{"formula": "Se₂Si₂TiZr", "sg": "P4mm, No. 99", "xc": "revTPSS", "average volume per atom [Å³ per atom]": 17.1}
{"formula": "S₇Sb₂", "sg": "P1̄, No. 2", "case": "-2% biaxial strain in the (001) plane", "xc": "rev-vdW-DF2", "average volume per atom [Å³ per atom]": 25.1}
{"formula": "HfO₆SnZr", "sg": "P3m1, No. 156", "xc": "MACE-MPA-0 (machine-learned potential)", "average volume per atom [Å³ per atom]": 11.2}
{"formula": "Mo₂Se₂TaTe₄", "sg": "P3m1, No. 156", "xc": "rVV10", "average volume per atom [Å³ per atom]": 26.0}
{"formula": "Co₂GeLa₂P₂Si", "sg": "P2₁/m, No. 11", "case": "no spin", "xc": "PBEsol", "average volume per atom [Å³ per atom]": 18.6}
{"formula": "Ag₂In₂Y", "sg": "I4/mmm, No. 139", "xc": "PET-MAD-S 1.6 (machine-learned potential)", "average volume per atom [Å³ per atom]": 22.9}
{"formula": "Ag₂HgSSiTe₃", "sg": "Cm, No. 8", "xc": "PBEsol", "average volume per atom [Å³ per atom]": 28.1}
{"formula": "Pt2Al3", "sg": "P-3m1", "case": "+1.2% uniaxial strain along [0001]", "xc": "PBEsol", "average volume per atom [Å³ per atom]": 16.0}
{"formula": "Na2CuSnCl6", "sg": "R3", "case": "at 2 GPa", "xc": "PBEsol", "average volume per atom [Å³ per atom]": 22.3}
{"formula": "LaFe3Ge2", "sg": "P63/mmc", "case": "spins ferromagnetic", "xc": "PBEsol", "average volume per atom [Å³ per atom]": 16.2}
{"formula": "Hg4Ag3", "sg": "I4/mmm", "xc": "r2SCAN", "average volume per atom [Å³ per atom]": 20.5}
{"formula": "Cu₂Ni", "sg": "C2/m, No. 12", "case": "at 16 GPa", "xc": "PBEsol", "average volume per atom [Å³ per atom]": 10.2}
{"formula": "SiTiV", "sg": "P4/nmm, No. 129", "xc": "HSE06", "average volume per atom [Å³ per atom]": 14.2}
{"formula": "MgPdY", "sg": "Pnma, No. 62", "xc": "PET-OMat-S (machine-learned potential)", "average volume per atom [Å³ per atom]": 21.9}
{"formula": "Co2Al3", "sg": "P-3m1", "xc": "LDA", "average volume per atom [Å³ per atom]": 13.0}
{"formula": "PPtTb", "sg": "F4̄3m, No. 216", "xc": "PET-OMat-S (machine-learned potential)", "average volume per atom [Å³ per atom]": 21.0}